Calculated properties

At the DFT-PBE level, the (11-20) surface plane of Be<sub>2</sub>CaCS (P3m1, trigonal) (6.9 Å film) shows an electron affinity of 1.5 eV.